Formula & Case & Method & Remark & Result \\
\hline
gaseous Zr(OMe)4(CO)⁺ & doublet, cation of: carbonyltetramethoxozirconium & ωB97X-D3(BJ) & - & Zr partial atomic charge (Hirshfeld) 0.82 e; lowest Hirshfeld charge on a single methoxo ligand -0.12 e; max. Hirshfeld charge per OMe ligand 0.32 e; q$_{Hirshfeld}$(CO) 0.24 e; integrated spin density on the Zr atom (Hirshfeld partitioning) 0.00; lowest net spin population on one methoxy moiety from Hirshfeld partitioning 0.02 \\
gaseous ZrCpMe & name: (cyclopentadienyl)(methyl)zirconium & ωB97X-D3(BJ) & - & Zr partial atomic charge (Hirshfeld) 0.40 e; cyclopentadienyl Hirshfeld charge q(Cp) -0.11 e; Hirshfeld charge of the methyl ligand -0.28 e; integrated spin density on the Zr atom (Hirshfeld partitioning) 1.73; Cp spin population (Hirshfeld) 0.23; Hirshfeld-partitioned spin population of the methyl fragment 0.04 \\
gaseous ZrF(NMe2)⁺ & doublet, cation of: (dimethylamido)fluorozirconium & ωB97X-D3(BJ) & - & Zr partial atomic charge (Hirshfeld) 1.04 e; F partial atomic charge (Hirshfeld) -0.21 e; Hirshfeld charge on the NMe2 ligand 0.17 e; integrated spin density on the Zr atom (Hirshfeld partitioning) 0.98; integrated spin density on the F atom (Hirshfeld partitioning) 0.01; Hirshfeld spin population on the dimethylamido ligand 0.01 \\
gaseous ZrCl2(OtBu)⁺ & singlet, cation of: (tert-butoxo)dichlorozirconium & ωB97X-D3(BJ) & - & Zr partial atomic charge (Hirshfeld) 1.06 e; per-atom Cl Hirshfeld charge -0.08 e; q$_{Hirshfeld}$(OtBu) 0.10 e \\
gaseous ZrCp(OH)2 & name: (cyclopentadienyl)dihydroxozirconium & ωB97X-D3(BJ) & - & Zr partial atomic charge (Hirshfeld) 0.53 e; cyclopentadienyl Hirshfeld charge q(Cp) -0.07 e; net Hirshfeld charge per coordinated OH group -0.23 e; integrated spin density on the Zr atom (Hirshfeld partitioning) 0.86; Cp spin population (Hirshfeld) 0.11; ρ$_{spin}$ per OH ligand (Hirshfeld) 0.01 \\
gaseous Zr(NH2) & name: amidozirconium & ωB97X-D3(BJ) & a ground state's spin is unsure & Zr partial atomic charge (Hirshfeld) 0.14 e; q$_{Hirshfeld}$(NH2 ligand) -0.14 e; integrated spin density on the Zr atom (Hirshfeld partitioning) 1.00; Hirshfeld-integrated spin density on the amide (NH2) ligand 0.00 \\
gaseous ZrHCl2 & name: dichlorohydridozirconium & ωB97X-D3(BJ) & - & Zr partial atomic charge (Hirshfeld) 0.59 e; H partial atomic charge (Hirshfeld) -0.18 e; per-atom Cl Hirshfeld charge -0.20 e; integrated spin density on the Zr atom (Hirshfeld partitioning) 0.97; integrated spin density on the H atom (Hirshfeld partitioning) 0.00; unpaired spin population on each chlorine from Hirshfeld analysis 0.01 \\
gaseous ZrClBr2⁺ & singlet, cation of: dibromochlorozirconium & ωB97X-D3(BJ) & - & Zr partial atomic charge (Hirshfeld) 0.95 e; Cl partial atomic charge (Hirshfeld) -0.02 e; per-atom Br Hirshfeld charge 0.04 e \\
gaseous Zr(OH)3⁻ & singlet, anion of: trihydroxozirconium & ωB97X-D3(BJ) & - & Zr partial atomic charge (Hirshfeld) 0.02 e; Hirshfeld charge of the least positive hydroxo (OH) ligand -0.36 e; maximum Hirshfeld group charge q(OH) of an individual hydroxo ligand -0.31 e \\
gaseous ZrCl3(OSiH3) & name: trichloro(siloxo)zirconium & ωB97X-D3(BJ) & - & Zr partial atomic charge (Hirshfeld) 0.72 e; per-atom Cl Hirshfeld charge -0.18 e; Hirshfeld charge on the siloxo ligand -0.17 e \\
gaseous ZrCp(NH2)2 & name: diamido(cyclopentadienyl)zirconium & ωB97X-D3(BJ) & - & Zr partial atomic charge (Hirshfeld) 0.48 e; cyclopentadienyl Hirshfeld charge q(Cp) -0.07 e; q$_{Hirshfeld}$ per amido ligand -0.21 e; integrated spin density on the Zr atom (Hirshfeld partitioning) 0.86; Cp spin population (Hirshfeld) 0.12; Hirshfeld spin population of each amido (NH₂) group 0.01 \\
gaseous ZrF4(NHMe2)⁻ & doublet, anion of: (dimethylamine)tetrafluorozirconium & ωB97X-D3(BJ) & the ion is at best metastable & Zr partial atomic charge (Hirshfeld) 0.42 e; least positive Hirshfeld charge at a single F center -0.38 e; highest Hirshfeld charge on any F atom -0.36 e; Hirshfeld charge on the dimethylamine ligand 0.05 e; integrated spin density on the Zr atom (Hirshfeld partitioning) 0.82; minimum Hirshfeld atomic spin population ρ$_{s}$(F) 0.01 \\
gaseous ZrCl3(NHtBu) & name: (tert-butylamido)trichlorozirconium & ωB97X-D3(BJ) & - & Zr partial atomic charge (Hirshfeld) 0.63 e; least positive Hirshfeld charge at a single Cl center -0.21 e; highest Hirshfeld charge on any Cl atom -0.19 e; Hirshfeld charge on the tert-butylamido ligand -0.03 e \\
gaseous Zr(O)H⁺ & singlet, cation of: hydridooxozirconium & ωB97X-D3(BJ) & - & Zr partial atomic charge (Hirshfeld) 1.43 e; O partial atomic charge (Hirshfeld) -0.32 e; H partial atomic charge (Hirshfeld) -0.11 e \\
gaseous ZrH⁻ & triplet, anion of: zirconium monohydride & ωB97X-D3(BJ) & - & Zr partial atomic charge (Hirshfeld) -0.71 e; H partial atomic charge (Hirshfeld) -0.29 e; integrated spin density on the Zr atom (Hirshfeld partitioning) 1.98; integrated spin density on the H atom (Hirshfeld partitioning) 0.02 \\
gaseous Zr(vinyl)4⁺ & doublet, rearranged, cation of: tetravinylzirconium & ωB97X-D3(BJ) & - & Zr partial atomic charge (Hirshfeld) 0.62 e; integrated spin density on the Zr atom (Hirshfeld partitioning) 0.33 \\
gaseous Zr(NH2)3⁻ & singlet, anion of: triamidozirconium & ωB97X-D3(BJ) & - & Zr partial atomic charge (Hirshfeld) -0.03 e; minimum Hirshfeld charge of any NH2 ligand -0.33 e; max q$_{Hirshfeld}$(NH2 ligand) -0.30 e \\
gaseous ZrCl3(NHMe)⁻ & doublet, anion of: trichloro(methylamido)zirconium & ωB97X-D3(BJ) & - & Zr partial atomic charge (Hirshfeld) 0.37 e; per-atom Cl Hirshfeld charge -0.36 e; Hirshfeld charge on the methylamido ligand -0.27 e; integrated spin density on the Zr atom (Hirshfeld partitioning) 0.83; unpaired spin population on each chlorine from Hirshfeld analysis 0.04; Hirshfeld spin population on the methylamido ligand 0.05 \\
gaseous ZrCl3(OSiH3)⁺ & doublet, cation of: trichloro(siloxo)zirconium & ωB97X-D3(BJ) & - & Zr partial atomic charge (Hirshfeld) 0.91 e; least positive Hirshfeld charge at a single Cl center -0.08 e; highest Hirshfeld charge on any Cl atom 0.09 e; Hirshfeld charge on the siloxo ligand -0.02 e; integrated spin density on the Zr atom (Hirshfeld partitioning) 0.00; minimum Hirshfeld atomic spin population ρ$_{s}$(Cl) 0.00 \\
gaseous ZrF4(PMe3)⁺ & doublet, cation of: tetrafluoro(trimethylphosphine)zirconium & ωB97X-D3(BJ) & - & Zr partial atomic charge (Hirshfeld) 1.03 e; least positive Hirshfeld charge at a single F center -0.25 e; highest Hirshfeld charge on any F atom -0.24 e; Hirshfeld charge on the trimethylphosphine ligand 0.97 e; integrated spin density on the Zr atom (Hirshfeld partitioning) 0.05; minimum Hirshfeld atomic spin population ρ$_{s}$(F) 0.00 \\
gaseous ZrCl2 & name: zirconium dichloride & ωB97X-D3(BJ) & - & Zr partial atomic charge (Hirshfeld) 0.48 e; per-atom Cl Hirshfeld charge -0.24 e; integrated spin density on the Zr atom (Hirshfeld partitioning) 1.93; unpaired spin population on each chlorine from Hirshfeld analysis 0.03 \\
gaseous ZrHCl3⁻ & doublet, anion of: trichlorohydridozirconium & ωB97X-D3(BJ) & - & Zr partial atomic charge (Hirshfeld) 0.28 e; H partial atomic charge (Hirshfeld) -0.23 e; least positive Hirshfeld charge at a single Cl center -0.36 e; highest Hirshfeld charge on any Cl atom -0.34 e; integrated spin density on the Zr atom (Hirshfeld partitioning) 0.86; integrated spin density on the H atom (Hirshfeld partitioning) 0.02 \\
gaseous Zr(MeCp)Me⁺ & doublet, cation of: methyl(methylcyclopentadienyl)zirconium & ωB97X-D3(BJ) & - & Zr partial atomic charge (Hirshfeld) 0.84 e; Hirshfeld charge of the methylcyclopentadienyl group 0.25 e; Hirshfeld charge of the methyl ligand -0.08 e; integrated spin density on the Zr atom (Hirshfeld partitioning) 0.88; MeCp spin population (Hirshfeld) 0.11; Hirshfeld-partitioned spin population of the methyl fragment 0.02 \\
gaseous ZrF4(NMe3)⁻ & doublet, anion of: tetrafluoro(trimethylamine)zirconium & ωB97X-D3(BJ) & the ion is at best metastable & Zr partial atomic charge (Hirshfeld) 0.44 e; least positive Hirshfeld charge at a single F center -0.37 e; highest Hirshfeld charge on any F atom -0.36 e; Hirshfeld charge on the trimethylamine ligand 0.01 e; integrated spin density on the Zr atom (Hirshfeld partitioning) 0.82; minimum Hirshfeld atomic spin population ρ$_{s}$(F) 0.02 \\